atomic N adsorbed on α-cristobalite SiO2(101) with 2.4 OSiMe3 and 2.4 OH per nm², coverage of 0.61 × 10¹⁴ cm⁻² by r²SCAN+rVV10 (remark: one of several forms of this termination; at best metastable, as a reacted form is lower in r2SCAN+rVV10) → surface preparation energy (distortion to the adsorption geometry) 0.01 eV, interaction energy of the deformed adsorbate and surface -0.16 eV, non-local dispersion part of the adsorption energy -0.10 eV, ZPE change on adsorption 0.01 eV
AsH3 on clean Co(0001), coverage 1.19 × 10¹⁴ cm⁻², molecular state by r²SCAN+rVV10 (remark: at best metastable, as a reacted form is lower in r2SCAN+rVV10) → surface preparation energy (distortion to the adsorption geometry) 0.04 eV, adsorbate strain energy (distortion/interaction analysis) 0.05 eV, interaction energy of the deformed adsorbate and surface -1.16 eV, non-local dispersion part of the adsorption energy -0.25 eV, ZPE change on adsorption 0.06 eV, highest harmonic ν̃ of the adsorbate 2181 cm-1
Si(100)-(2×1) with one Cl on each dimer atom and adsorbed SiH2Cl2, coverage 0.85 × 10¹⁴ cm⁻², molecular state by r²SCAN+rVV10 → surface preparation energy (distortion to the adsorption geometry) 0.00 eV, adsorbate strain energy (distortion/interaction analysis) 0.00 eV, interaction energy of the deformed adsorbate and surface -0.24 eV, non-local dispersion part of the adsorption energy -0.17 eV, ZPE change on adsorption 0.01 eV, highest harmonic ν̃ of the adsorbate 2285 cm-1
GeCl4 adsorbate on a hydroxylated α-Al2O3(0001) surface with a bridging OH coverage of 15.3 per nm², coverage 0.73 × 10¹⁴ cm⁻², molecular state by r²SCAN+rVV10 → surface preparation energy (distortion to the adsorption geometry) 0.00 eV, adsorbate strain energy (distortion/interaction analysis) 0.01 eV, interaction energy of the deformed adsorbate and surface -0.50 eV, non-local dispersion part of the adsorption energy -0.31 eV, ZPE change on adsorption 0.01 eV, highest harmonic ν̃ of the adsorbate 451 cm-1
Mo(NMe2)4 adsorbed on W(110), with half a layer of O in threefold hollows (2×1), coverage 0.88 × 10¹⁴ cm⁻², molecular state by r²SCAN+rVV10 → surface preparation energy (distortion to the adsorption geometry) 0.90 eV, adsorbate strain energy (distortion/interaction analysis) 3.01 eV, interaction energy of the deformed adsorbate and surface -6.38 eV, non-local dispersion part of the adsorption energy -1.44 eV
adsorption system of CF4 on hydroxylated HfO2(-111) (monoclinic phase), 2.3 terminal and 2.3 bridging OH nm^-2, coverage 0.76 × 10¹⁴ cm⁻², molecular state by r²SCAN+rVV10 → surface preparation energy (distortion to the adsorption geometry) 0.01 eV, adsorbate strain energy (distortion/interaction analysis) 0.01 eV, interaction energy of the deformed adsorbate and surface -0.44 eV, non-local dispersion part of the adsorption energy -0.23 eV, ZPE change on adsorption 0.02 eV, highest harmonic ν̃ of the adsorbate 1262 cm-1
ZnEt2 adsorbed on amorphous Si3N4 with 4.3 NH2 and 4.3 NH per nm², coverage 0.43 × 10¹⁴ cm⁻², molecular state by r²SCAN+rVV10 (remark: one small patch, and a learned potential made the glass; the surface is metastable, as it has a lower form) → surface preparation energy (distortion to the adsorption geometry) 0.25 eV, adsorbate strain energy (distortion/interaction analysis) 0.43 eV, interaction energy of the deformed adsorbate and surface -1.75 eV, non-local dispersion part of the adsorption energy -0.40 eV
GaEt3 adsorbed on hydroxylated monoclinic ZrO2(-111), with 4.5 bridging OH per nm², coverage 0.75 per nm², intact by r²SCAN+rVV10 (remark: a bond of the surface opens) → surface preparation energy (distortion to the adsorption geometry) 0.64 eV, adsorbate strain energy (distortion/interaction analysis) 0.49 eV, interaction energy of the deformed adsorbate and surface -2.72 eV, non-local dispersion part of the adsorption energy -0.55 eV
dicobalt hexacarbonyl tert-butylacetylene adsorbed on bare TiN(100), coverage 0.56 per nm², intact by r²SCAN+rVV10 (remark: partly dissociated, with a bond stretched by over 18%) → surface preparation energy (distortion to the adsorption geometry) 0.67 eV, adsorbate strain energy (distortion/interaction analysis) 3.00 eV, interaction energy of the deformed adsorbate and surface -6.58 eV, non-local dispersion part of the adsorption energy -1.06 eV
SiMe3(OEt) adsorbed on bare Cu(111), coverage 0.67 × 10¹⁴ cm⁻², molecular state by r²SCAN+rVV10 → surface preparation energy (distortion to the adsorption geometry) 0.05 eV, adsorbate strain energy (distortion/interaction analysis) 0.09 eV, interaction energy of the deformed adsorbate and surface -0.95 eV, non-local dispersion part of the adsorption energy -0.55 eV
H2S adsorbed on fluorinated anatase TiO2(001), with 4.7 terminal F per nm², coverage 0.78 × 10¹⁴ cm⁻², molecular state by r²SCAN+rVV10 (remark: the real surface's reconstruction is left out) → surface preparation energy (distortion to the adsorption geometry) 0.61 eV, adsorbate strain energy (distortion/interaction analysis) 0.00 eV, interaction energy of the deformed adsorbate and surface -1.27 eV, non-local dispersion part of the adsorption energy -0.21 eV, ZPE change on adsorption 0.09 eV, highest harmonic ν̃ of the adsorbate 2614 cm-1
adsorbed BCl3 on unpassivated Ge(100) with a p(2×2) buckled-dimer reconstruction, coverage 0.78 × 10¹⁴ cm⁻², molecular state by r²SCAN+rVV10 (remark: partly dissociated, with a bond stretched by over 18%; at best metastable, as a reacted form is lower in r2SCAN+rVV10) → surface preparation energy (distortion to the adsorption geometry) 0.49 eV, adsorbate strain energy (distortion/interaction analysis) 2.30 eV, interaction energy of the deformed adsorbate and surface -3.78 eV, non-local dispersion part of the adsorption energy -0.31 eV, ZPE change on adsorption -0.02 eV, highest harmonic ν̃ of the adsorbate 808 cm-1